DFT results

AM05 gives Au3Pt5 in I4/mmm (remark: doubtful: it includes the strain energy of another functional's geometry) a mixing enthalpy (reference states: Pt and Au, both in space group Fm-3m) of 59.80 meV atom⁻¹.